Simulation summary

According to rev-vdW-DF2, a two-dimensional (2D) nanosheet of monoclinic ordered W0.5Mo0.5Te2 [C2/m, no. 12] (1 layer) has a cleavage energy of 0.35 J/m².

At the r²SCAN+D3(BJ) level, a sheet of Ti2Te2P [R-3m] (1 layer) shows a density of states within about 0.2 eV of the Fermi level of 0.401 states/eV per atom.

At the PBE level, the (11-20) surface of wurtzite InP [P63mc] (8.4 Å film) shows an ionization potential of 5.40 eV. When InP (F-43m) is measured, the ionisation energy is 5.7 eV (photoemission threshold).

At the RPBE level, orthorhombic niobium tungsten oxide (NbWO4) [Cmmm, no. 65] shows a density of states within about 0.2 eV of the Fermi level of 0.501 states/eV per atom.

At the PBE0@PBE level, the (10-10) surface of hexagonal sodium strontium arsenide (NaSrAs) [P-62m, no. 189] (20.2 Å film) shows a calculated band gap of 1.74 eV.

At the PBE level, a P_N center (next to 3 Mo and 3 Ta) in trigonal tantalum tungsten molybdenum nitride (TaWMoN3) [P3m1, no. 156] (1 in 12) shows a lattice constant a of 2.946 Å, a lattice constant c of 8.759 Å, a mean distance from the doped site to its 6 nearest neighbours of 2.368 Å and a change in volume per atom of 4.223 %.

According to PBEsol, the rhombohedral ordered PbS0.5Te0.5 (11-20) surface [R-3m, no. 166] (4.4 Å film) has a surface energy of 0.25 J/m².

At the r2SCAN level, the rhombohedral ordered CdS0.5Se0.5 (11-20) surface [R-3m, no. 166] (5.9 Å film) (remark: doubtful: it includes the strain energy of another functional's geometry) shows a surface energy of 0.80 J/m².

At the BLYP+D3 level, a two-dimensional (2D) nanosheet of trigonal SnSSe [P3m1, no. 156] (1 layer) shows a cleavage energy of 0.43 J/m².

According to HSE06@PBE, orthorhombic strontium arsenide (Sr3As4) [Fdd2, no. 43] has a calculated smallest direct gap of 1.395 eV.

According to PBEsol, a Sn_Sb center (3-fold site) in a sheet of Sb2S3 (1 in 12) has a substitution energy of 0.17 eV.

According to PBEsol, the (010) surface of Ta2O5 [Cmmm] (6.5 Å film) has an electron affinity of 3.77 eV. As measured, Ta2O5 (phase not stated) has an electron affinity of 3.3 eV.

At the PBEsol level, the monoclinic ordered Ta0.5Nb0.5As0.5P0.5 (010) surface [Pc, no. 7] (14.3 Å film) shows a work function of 4.22 eV.

At the r²SCAN+rVV10 level, Fe2O3 [R-3c] (remark: doubtful: it includes the strain energy of another functional's geometry) shows an energy of formation of -1.38 eV per atom. Experimentally, it has a formation enthalpy of -824.2 kJ/mol (haematite, 298.15 K).

According to HSE06@PBE, a two-dimensional (2D) nanosheet of monoclinic ordered WS0.5Se1.5 [C2/m, no. 12] (2 layers) has a calculated smallest direct gap of 1.982 eV.

According to PBEsol, triclinic Al2InB3Sb5As [P1, no. 1] has a volume of 23.0 Å³ per atom.